First-principles data

| compound | symmetry | theory | remark | result |
|---|---|---|---|---|
| I4/mmm TiGa3(001) on Fm-3m TiC(100) | - | r2SCAN+rVV10 | - | work of separation 2.56 J/m²; shortest distance across 2.04 Å; contact potential -0.432 eV |
| ZnSe0.6875Te0.3125/In0.625Ga0.375P on In0.625Ga0.375P(110) | - | HSE06+SOC | this method failed a lab check: barrier for electrons | electron barrier from the first layer into the second -0.192 eV |
| monoclinic niobium ditelluride | C2/m, no. 12 | r2SCAN+rVV10 | - | bulk modulus 41 GPa |
| cubic CaTe(100) contacted by monoclinic NbAs2(10-1) | - | r2SCAN+rVV10 with HSE06 band edges | this method failed a lab check: a barrier's change between two metals on one substrate | electron barrier 1.65 eV; hole barrier 0.376 eV |